DFT results

BiAlO3 [R3m, #160], +1.5% biaxial strain in the (0001) plane
functional: PET-OMat-S (machine-learned potential)
strain energy per atom: 5.426 meV atom⁻¹
half-trace of the in-plane stress tensor (compression negative): 4.867 GPa

BaZrFe4P4 [C2/m, #12], +1.6% biaxial strain in the (100) plane
functional: DFT (PBE)
remark: doubtful
strain energy per atom: 6.091 meV atom⁻¹

Pb2SiC [Pmm2, #25], -2.4% uniaxial strain along [001]
functional: rev-vdW-DF2
remark: doubtful
strain energy per atom: 1.181 meV atom⁻¹

ordered ZnSe0.5Te0.5 [P3m1, #156], -1.5% biaxial strain in the (11-20) plane, other dimensions held
functional: Stillinger-Weber (force field)
strain energy per atom: 6.569 meV atom⁻¹
half-trace of the in-plane stress tensor (compression negative): -2.850 GPa

Cu2GaAlS4 [I-4], +2.25% biaxial strain in the (001) plane
functional: PET-OMAD-S+D3(BJ) (machine-learned potential)
strain energy per atom: 4.863 meV atom⁻¹
half-trace of the in-plane stress tensor (compression negative): 1.939 GPa

Ba2AgAuBi2 [P-6m2, #187], -1% uniaxial strain along [0001]
functional: PET-OMat-S (machine-learned potential)
strain energy per atom: 0.327 meV atom⁻¹
longitudinal stress in uniaxial tension (+) or compression (−): -0.307 GPa

ZrTiO4 [Cmmm], +1.5% shear strain between [100] and [010]
functional: DFT (PBEsol)
strain energy per atom: 0.325 meV atom⁻¹
shear component of the stress tensor: 0.614 GPa

HfV2O6 [C222, #21], -2% biaxial strain in the (100) plane
functional: SevenNet-l3i5 (machine-learned potential)
strain energy per atom: 2.821 meV atom⁻¹
half-trace of the in-plane stress tensor (compression negative): -1.050 GPa